First-principles data

With scalar-relativistic r²SCAN, we obtain for a pair of neutral Zr and Te atoms in vacuum (lowest-energy spin-unrestricted solution found) (remark: spin-contaminated, so the true ground state's may differ) a number of unpaired electrons (nα − nβ) at r = 1.4 Å of 2. Calculations on an isolated pair of neutral Na and Cr atoms (lowest electronic state found, spin-unrestricted) with scalar-relativistic ωB97M-V (remark: unlike r2SCAN's) yield a number of unpaired electrons (nα − nβ) at r = 0.5 Å of 1, a number of unpaired electrons (nα − nβ) at r = 0.6 Å of 1 and a number of unpaired electrons (nα − nβ) at r = 0.7 Å of 1.